{"formula": "Nb₂Ni₃Pt₃", "sg": "R32", "xc": "DFT-r2SCAN", "minimum nickel–platinum bond distance d_min [angstrom]": 2.45, "minimum niobium–nickel bond distance d_min [angstrom]": 2.66}
{"formula": "U(PO₄)(OH)", "sg": "Cmce", "xc": "r²SCAN+U", "minimum hydrogen–oxygen bond distance d_min [angstrom]": 0.97, "minimum phosphorus–oxygen bond distance d_min [angstrom]": 1.51, "minimum uranium–oxygen bond distance d_min [angstrom]": 2.26}
{"formula": "C₅H₇N₂O₃PZn", "sg": "P2₁/c", "xc": "r²SCAN+rVV10", "minimum nitrogen–hydrogen bond distance d_min [angstrom]": 1.01, "minimum carbon–hydrogen bond distance d_min [angstrom]": 1.08, "minimum carbon–nitrogen bond distance d_min [angstrom]": 1.34, "minimum phosphorus–hydrogen bond distance d_min [angstrom]": 1.41, "minimum phosphorus–oxygen bond distance d_min [angstrom]": 1.52, "minimum zinc–oxygen bond distance d_min [angstrom]": 1.93}
{"formula": "PrBi", "sg": "Fm-3m", "xc": "r²SCAN+rVV10", "minimum praseodymium–bismuth bond distance d_min [angstrom]": 3.26}
{"formula": "Sr₂GaBiAs", "sg": "P2₁/m", "xc": "r²SCAN+rVV10", "minimum gallium–arsenic bond distance d_min [angstrom]": 2.38, "minimum gallium–bismuth bond distance d_min [angstrom]": 2.78, "minimum strontium–arsenic bond distance d_min [angstrom]": 3.00}
{"formula": "Ba8Sr2Ca", "sg": "C2/m", "xc": "DFT-r2SCAN", "minimum barium–calcium bond distance d_min [angstrom]": 4.23, "NN Ba–Ba separation [angstrom]": 4.27, "NN Sr–Sr separation [angstrom]": 4.29}
{"formula": "Pd₁₄InGa", "sg": "P4/mmm", "xc": "DFT-r2SCAN", "minimum palladium–gallium bond distance d_min [angstrom]": 2.73, "NN Pd–Pd separation [angstrom]": 2.75, "minimum palladium–indium bond distance d_min [angstrom]": 2.77}
{"formula": "RbLiHg₂Cl₆", "sg": "R3̄", "xc": "r²SCAN+rVV10", "minimum lithium–chlorine bond distance d_min [angstrom]": 2.58, "minimum mercury–chlorine bond distance d_min [angstrom]": 2.64, "minimum rubidium–chlorine bond distance d_min [angstrom]": 3.28}
{"formula": "Hf₅Ir₃", "sg": "P6₁22", "xc": "DFT-r2SCAN", "minimum hafnium–iridium bond distance d_min [angstrom]": 2.68}
{"formula": "RhPt₇Cu₄", "sg": "P3̄m1", "xc": "DFT-r2SCAN", "minimum platinum–copper bond distance d_min [angstrom]": 2.63, "NN Rh–Rh separation [angstrom]": 2.72}
{"formula": "Sc₃Ni₂In₄", "sg": "P6̄", "xc": "DFT-r2SCAN", "minimum nickel–indium bond distance d_min [angstrom]": 2.61, "minimum scandium–nickel bond distance d_min [angstrom]": 2.70, "NN In–In separation [angstrom]": 2.86}
{"formula": "FrYMnTe₃", "sg": "Cmcm", "xc": "r²SCAN+rVV10", "minimum manganese–tellurium bond distance d_min [angstrom]": 2.69, "minimum yttrium–tellurium bond distance d_min [angstrom]": 3.09, "minimum francium–tellurium bond distance d_min [angstrom]": 3.88}
{"formula": "Cr₂SeS₃", "sg": "P3m1", "xc": "r²SCAN+rVV10", "minimum chromium–sulfur bond distance d_min [angstrom]": 2.31, "minimum chromium–selenium bond distance d_min [angstrom]": 2.45}
{"formula": "Na₄U₃S₈", "sg": "R3̄m", "xc": "r²SCAN+rVV10", "minimum sodium–sulfur bond distance d_min [angstrom]": 2.65, "minimum uranium–sulfur bond distance d_min [angstrom]": 2.70}
{"formula": "CrPd₁₅Sn₄", "sg": "P4/mmm", "xc": "DFT-r2SCAN", "minimum chromium–palladium bond distance d_min [angstrom]": 2.75, "NN Pd–Pd separation [angstrom]": 2.75, "minimum palladium–tin bond distance d_min [angstrom]": 2.82}
{"formula": "K2CaHgBr6", "sg": "R3", "xc": "r²SCAN+rVV10", "minimum mercury–bromine bond distance d_min [angstrom]": 2.78, "minimum calcium–bromine bond distance d_min [angstrom]": 2.84, "minimum potassium–bromine bond distance d_min [angstrom]": 3.22}